Calculated properties

Q: What does HSE06 hybrid DFT give for a Sc–Zr defect pair (Sc_Al–Zr_Al) in wurtzite AlN in P6_3mc, no. 186 (charge 0, spin 1/2, about C1 symmetry, nucleus: Al with 4 N at 1.88 to 1.89 Å, 5.31 Å from the atom with the most spin) (remark: the isotropic part lacks core polarization)?
A: The isotropic ²⁷Al hyperfine coupling a is 14.9 MHz and the axial ²⁷Al hyperfine coupling b (A∥ = a + 2b) is 0.72 MHz.